Calculated properties

| Crystal | Symmetry | Theory | Shear modulus [GPa] | Young's modulus [GPa] |
|---|---|---|---|---|
| intermetallic Cu5Au | Cmmm | r²SCAN | 50 | 137 |
| intermetallic Zr4MoZn3 | Im-3m | r²SCAN | 44 | 118 |